* reaction Ru(tmm)(CO)3(g) + 2 SiH3Cl(g) → RuSi(s) + SiCl2(g) + 2 C2H4(g) + 3 CO(g) + 2 H2(g), tmm: trimethylenemethane: ωB97M-V with measured sublimation enthalpies and rev-vdW-DF2's formation energy of the solid (remark: this method missed its lab check) ΔH_rxn(298 K) 1.18 eV
* reaction [NiCl2]2(g) + 4 SiHCl3(g) → Ni2Si(s) + 3 SiCl4(g) + 4 HCl(g): ωB97M(2) with measured sublimation enthalpies and rev-vdW-DF2's formation energy of the solid (remark: the same calculation in ωB97M-V missed its lab check) ΔH_rxn(298 K) -2.41 eV
* reaction RhCp(CO)2(g) + 23/12 O2(g) → Rh(s) + 2/3 CpH(g) + 5/3 CO2(g) + 2 CO(g) + 1/2 H2O(g): ωB97M(2) with measured sublimation enthalpies (remark: the same calculation in ωB97M-V missed its lab check) ΔH_rxn(298 K) -7.35 eV
* the reaction IrCl(CO)3(g) + 1/2 H2(g) → Ir(s) + 3 CO(g) + HCl(g): ωB97M-V with measured sublimation enthalpies (remark: this method missed its lab check) ΔH_rxn(298 K) 1.04 eV
* the reaction 13 Al(CH3CH(CH2)CH3)3(g) + 3 TiCl4(g) → Ti3Al(s) + 12 Al(CH3CH(CH2)CH3)2Cl(g) + 15/2 CH3CH(CH3)CH3(g) + 15/2 CH3C(CH2)CH3(g): CCSD(T) with measured sublimation enthalpies and rev-vdW-DF2's formation energy of the solid ΔH_rxn(298 K) -2.94 eV
* reaction Ru(MeCp)2(g) + 10/3 HCHO(g) → Ru(s) + 6 C2H2(g) + 10/3 CO(g) + 13/3 H2(g): ωB97M(2) with measured sublimation enthalpies (remark: the same calculation in ωB97M-V missed its lab check) ΔH_rxn(298 K) 13.45 eV
* reaction 5 Al(C2H5)3(g) + TaBr5(g) → Ta(s) + 5 Al(C2H5)2Br(g) + 5/2 C2H4(g) + 5/2 C2H6(g): ωB97M-V with measured sublimation enthalpies (remark: this method missed its lab check) ΔH_rxn(298 K) -2.71 eV
* reaction Ti(CH3)Cl3(g) + 4 SiH2I2(g) → TiSi2(s) + 3/2 SiCl2(g) + 1/2 SiI2(g) + CH4(g) + 7 HI(g): ωB97M(2) with measured sublimation enthalpies and rev-vdW-DF2's formation energy of the solid (remark: the same calculation in ωB97M-V missed its lab check) ΔH_rxn(298 K) 5.58 eV
* reaction MoO2F2(g) + 3/2 N2H4(g) → Mo(s) + 3/2 N2(g) + 2 H2O(g) + 2 HF(g): CCSD(T) with measured sublimation enthalpies ΔH_rxn(298 K) -2.36 eV
* reaction Ru(dmbd)(CO)3(g) + 3 [Al(N(CH3)2)3]2(g) → RuAl6(s) + dmbd(g) + 9 HN(CH3)2(g) + 9 CH3NCH2(g) + 3 CO(g), dmbd: 2,3-dimethylbutadiene: ωB97M-V with measured sublimation enthalpies and rev-vdW-DF2's formation energy of the solid (remark: this method missed its lab check) ΔH_rxn(298 K) 21.37 eV
* reaction Al(CH3CH(CH2)CH3)3(g) + RhH(PF3)4(g) → RhAl(s) + 3 CH3C(CH2)CH3(g) + 4 PF3(g) + 2 H2(g): ωB97M-V with measured sublimation enthalpies and rev-vdW-DF2's formation energy of the solid (remark: this method missed its lab check) ΔH_rxn(298 K) 1.44 eV
* the reaction MoOCl4(g) + 4 SiH3CH3(g) → MoSi2(s) + 2 SiCl2(g) + CO(g) + 15/2 H2(g) + 3 CH3(g): ωB97M(2) with measured sublimation enthalpies and rev-vdW-DF2's formation energy of the solid (remark: the same calculation in ωB97M-V missed its lab check) ΔH_rxn(298 K) 6.16 eV
* the reaction 3 Mo(C6H6)2(g) + 2 SiH3Cl(g) → Mo3Si(s) + 6 C6H6(g) + SiCl2(g) + 3 H2(g): ωB97M-V with measured sublimation enthalpies and rev-vdW-DF2's formation energy of the solid (remark: this method missed its lab check) ΔH_rxn(298 K) -6.51 eV
* the reaction PtCl2(CO)2(g) + H2(g) → Pt(s) + 2 CO(g) + 2 HCl(g): CCSD(T) with measured sublimation enthalpies ΔH_rxn(298 K) 0.20 eV
* reaction W((CH3)3CN)2(N(CH3)2)2(g) + 5 SiH2I2(g) → WSi2(s) + 2 CH3C(CH2)CH3(g) + 2 CH3NCH2(g) + 3 SiI2(g) + 2 H2(g) + 2 NH3(g) + 4 HI(g): ωB97M(2) with measured sublimation enthalpies and rev-vdW-DF2's formation energy of the solid (remark: the same calculation in ωB97M-V missed its lab check) ΔH_rxn(298 K) 8.43 eV
* reaction TiBr4(g) + 2 SiHCl3(g) + 2 H2(g) → TiSi(s) + SiCl4(g) + 4 HBr(g) + 2 HCl(g): CCSD(T) with measured sublimation enthalpies and rev-vdW-DF2's formation energy of the solid ΔH_rxn(298 K) 4.18 eV
* reaction TiCpCl3(g) + 3 Al(CH3)3(g) → TiAl(s) + AlCp(g) + AlCl3(g) + 9/4 C2H4(g) + 9/2 CH4(g): ωB97M(2) with measured sublimation enthalpies and rev-vdW-DF2's formation energy of the solid (remark: the same calculation in ωB97M-V missed its lab check) ΔH_rxn(298 K) 0.87 eV
* Nb deposition via NbF5(g) + 5/3 SiH3CH3(g) → Nb(s) + 5/3 SiF3CH3(g) + 5/2 H2(g): ωB97M-V with measured sublimation enthalpies (remark: this method missed its lab check) ΔH_rxn(298 K) -3.35 eV
* reaction 5 [AlH(CH3)2]2(g) + TiI4(g) → TiAl2(s) + 4 Al(CH3)3(g) + 4 Al(CH3)2I(g) + 5 H2(g): ωB97M(2) with measured sublimation enthalpies and rev-vdW-DF2's formation energy of the solid (remark: the same calculation in ωB97M-V missed its lab check) ΔH_rxn(298 K) 1.58 eV
* reaction Co(CH2CHCH2)(CO)3(g) + 6 SiH2Cl2(g) → CoSi2(s) + 4 SiHCl3(g) + CH3CHCH2(g) + 3 CO(g) + 7/2 H2(g): ωB97M-V with measured sublimation enthalpies and rev-vdW-DF2's formation energy of the solid (remark: this method missed its lab check) ΔH_rxn(298 K) -2.32 eV
* reaction 3 Ir(EtCp)(cod)(g) + 5 SiH3N(CH3)2(g) → Ir3Si5(s) + 3 cyclo[C(CHCH3)CHCHCHCH](g) + 3 CHCCCH(g) + 17/2 C2H2(g) + 5 HCN(g) + 28 H2(g), cod: 1,5-cyclooctadiene: ωB97M-V with measured sublimation enthalpies and rev-vdW-DF2's formation energy of the solid (remark: this method missed its lab check) ΔH_rxn(298 K) 41.88 eV
* reaction 6 AlH3(N(CH3)3)(g) + 1/2 [ScI3]2(g) → Al3Sc(s) + 3 AlI(g) + 6 N(CH3)3(g) + 9 H2(g): ωB97M-V with measured sublimation enthalpies and rev-vdW-DF2's formation energy of the solid (remark: this method missed its lab check) ΔH_rxn(298 K) 5.14 eV
* reaction Ni(CH2CHCH2)2(g) + SiH3CH3(g) → NiSi(s) + 7/2 C2H2(g) + 9/2 H2(g): ωB97M-V with measured sublimation enthalpies and rev-vdW-DF2's formation energy of the solid (remark: this method missed its lab check) ΔH_rxn(298 K) 5.47 eV